Computed values

SnZn₂SiO₆ (R3) by LDA => electron effective mass m* 0.26 m₀
SnLiNaO₃ (C2) by MS0 => electron effective mass m* 0.43 m₀
Al₂GaY₃N₆ (P3m1) by r²SCAN => electron effective mass m* 0.27 m₀
GaAlZn₃CdNa₂Te₈ (P1) by LDA => electron effective mass m* 0.12 m₀
AlTlZnSe₂STe (P1) by r²SCAN+rVV10 (remark: doubtful) => electron effective mass m* 0.18 m₀
HfHgI₆ (R3̄) by LDA => electron effective mass m* 1.01 m₀
In₂ScYN₄ (R3̄m) by LDA => electron effective mass m* 0.60 m₀
CuAl2AsS2 (I-4m2) by PBEsol => electron effective mass m* 0.26 m₀